[SCAN] Ca2LaFeO6 [Fm-3m] (remark: not the ground state): maximum site-projected spin moment = 2.589 μ_B
[r2SCAN] Hf3BN [#160]: ΔEf = -0.99 eV per atom
[r²SCAN+D4] Ba2CuAu [#194]: calculated bandgap energy = 0.00 eV
[PBEsol] TaCo2P2 [#164]: D(E) averaged from about 0.2 eV below to about 0.2 eV above EF = 0.531 states/eV per atom, Voigt–Reuss–Hill shear modulus = 100.7 GPa, VRH-averaged elastic modulus E = 263.7 GPa, elastic constant C11 = 349.9 GPa, elastic constant C12 = 168.9 GPa, elastic constant C13 = 170.8 GPa